Compound & Space group & Method & Result \\
\hline
Ga2NTi3 & P4132 & r2SCAN meta-GGA & quadrupole coupling size (Ga) 24.4 MHz; highest NQR line (Ga) 12.2 MHz; field gradient Vzz (N) -0.18 ×10²¹ V/m²; field gradient's asymmetry (N) 0.00; quadrupole coupling size (N) 0.087 MHz; highest NQR line (N) 0.066 MHz \\
CoZnZr3 & C2/m & r2SCAN meta-GGA & quadrupole coupling size (Zn) 5.40 MHz; highest NQR line (Zn) 1.55 MHz \\
F6HgInLi & P42nm & r2SCAN meta-GGA & quadrupole coupling size (In) 89.1 MHz; highest NQR line (In) 14.5 MHz \\
Ga5LaZn2 & Immm & r2SCAN meta-GGA & quadrupole coupling size (Zn) 5.86 MHz; highest NQR line (Zn) 1.72 MHz \\